Simulation summary

orthorhombic IrCoNiSi6 (Imm2), neutral cobalt on the iridium site, 36-atom cell, from the pure elements / PBEsol / formation energy 0.03 eV
orthorhombic W4Ge3Si5 (Amm2), neutral vacant tungsten site (next to 6 Ge and 4 Si), 24-atom cell, from the pure elements / BLYP (remark: doubtful: it includes the strain energy of another functional's geometry) / formation energy 1.30 eV
rock-salt InN (Fm-3m), neutral In-on-N antisite, 32-atom cell, In-rich / PET-OMat-S (machine-learned potential) / formation energy 6.22 eV
Mo2SSe3 (P3m1), neutral Mo vacancy (next to 6 Se), 24-atom cell, from the pure elements / r²SCAN+D3(BJ) / formation energy 5.62 eV
trigonal TiZr2N3 (P-3m1), neutral vacant nitrogen site (next to 6 Zr), 24-atom cell, from the pure elements / LDA (remark: doubtful: it includes the strain energy of another functional's geometry) / formation energy 4.19 eV
sulphotsumoite (Bi3Te2S), neutral sulfur self-interstitial, 36-atom cell, from the pure elements / optB88-vdW (remark: doubtful: it includes the strain energy of another functional's geometry) / formation energy 1.38 eV
hexagonal ScAgO2 (P6_3/mmc), neutral silver on the scandium site, 32-atom cell, from the pure elements / MACE-MPA-0 (machine-learned potential) / formation energy 9.27 eV
cubic Si4GeC3 (P-43m), neutral silicon on the germanium site, 32-atom cell, from the pure elements / PBEsol / formation energy -0.40 eV
monoclinic SnSiS2Se2 (Pm), neutral vacant sulfur site (next to 1 Si and 2 Sn), 24-atom cell, from the pure elements / LDA (remark: doubtful: it includes the strain energy of another functional's geometry) / formation energy 1.58 eV
hexagonal TiW2CN2 (P-6m2), neutral tungsten on the titanium site, 24-atom cell, from the pure elements / PET-OMat-S (machine-learned potential) / formation energy 2.67 eV
hexagonal carborundum (P-6m2), neutral silicon on the carbon site (site 1 of 2), 36-atom cell, Si-rich / rev-vdW-DF2 / formation energy 2.49 eV
trigonal Zr6CN5 (P-3m1), neutral vacant zirconium site (site 3 of 3), 36-atom cell, from the pure elements / PBEsol (remark: doubtful) / formation energy 3.71 eV
L12 NbZn3 (Pm-3m), neutral vacant zinc site, 32-atom cell, Zn-rich / optB88-vdW (remark: doubtful: it includes the strain energy of another functional's geometry) / formation energy 2.41 eV
cubic SnSi7 (P-43m), neutral vacant tin site, 32-atom cell, Sn-rich / rSCAN (remark: doubtful: it includes the strain energy of another functional's geometry) / formation energy 3.56 eV
Cs2Ge2Cl3Br3 (Cm), neutral Br-on-Cl antisite (1-fold site), 30-atom cell, from the pure elements / SCAN (remark: doubtful: it includes the strain energy of another functional's geometry) / formation energy 0.39 eV
orthorhombic Ge2Si (F222), neutral silicon on the germanium site (next to 2 Ge and 2 Si), under -1% of biaxial strain in the (110) plane ({100} on the underlying cubic axes), 30-atom cell, Si-rich / PBEsol / formation energy 0.01 eV